First-principles data

## Ag substituted at the Mo position in non-crystalline Mo$_{2}$C, mean value over the sites sampled
PBEsol on r²SCAN geometries results
remark: not checked against measurements; a learned potential made the glass; sites were chosen for an easy hop of the host's atom
E$_{b}$(solute–V_Mo), neighbouring pair, positive for attraction: 0.40 eV